DFT results

At the HSE06 level, the AlCu₂Sc₃(101) surface in P4/mmm, No. 123 (9.2 Å film) shows a calculated VBM–CBM gap of 0.0 eV. At the TASK level, a gadolinium-on-hafnium substitution (Gd_Hf) in 1T-hafnium ditelluride (1 in 9) shows a D(E) averaged from about 0.4 eV below to about 0.4 eV above EF of 0.174 states/eV per atom, a spin polarisation near the Fermi level of -0.18 %, a net spin magnetisation per cell of 6.957 μB and a largest atomic spin magnetic moment of 6.792 μB. According to PBEsol, a tin-on-copper substitution (Sn_Cu) in AlCuPt₂ in P4/mmm, No. 123 (1 in 8) has a ΔE_sub of 0.6 eV. According to r2SCAN, the Au₂CaIn₂(100) surface in I4/mmm, No. 139 (6.5 Å film) has an electron work function of 3.8 eV.